Q: What does rev-vdW-DF2 give for hydrogen adatom on chlorine-precovered molybdenum (110) (8.0 × 10¹⁴ Cl atoms/cm²) (cell cross-section 1.12 nm^2)?
A: The shortest bond from adsorbate H to surface Mo is 1.90 Å.